At the r2SCAN+rVV10 level, tetragonal SnHgAs2 (I-42d) shows a K_0 of 58 GPa.
At the r2SCAN+rVV10 level, orthorhombic Al2Ba3P4 (Pnma) shows a K_0 of 47 GPa.